DFT results

Task: estimate the HSE result for SnGe2O6 in C222, no. 21 (pressure: 4 GPa).
Answer: theoretical band gap 4.7 eV

Task: estimate the WC result for kotulskite (PdTe).
Answer: density of states within about 0.2 eV of the Fermi level 0.477 states/eV per atom and mean Fermi velocity 5.974 10⁵ m/s